Calculated properties

According to r2SCAN+D3(BJ)-ATM, a (001)-oriented Sc2As surface [P4/nmm] (14.8-Å-thick slab) has a surface energy σ of 1.3 J/m².

According to r2SCAN meta-GGA, a (110)-oriented half-Heusler TaIrGe surface (8.4-Å-thick slab) has a surface energy σ of 2.6 J/m².

According to HSEsol, a (110)-oriented CaSn2S3 surface [I4/mmm] (11.4-Å-thick slab) (remark: doubtful: it includes the strain energy of another functional's geometry) has a surface energy σ of 0.1 J/m².

At the PET-MAD-S 1.6 (machine-learned potential) level, the (110) surface of MgTl2Cl4 [C2/m] (10.8 Å film) shows a surface energy σ of 0.2 J/m².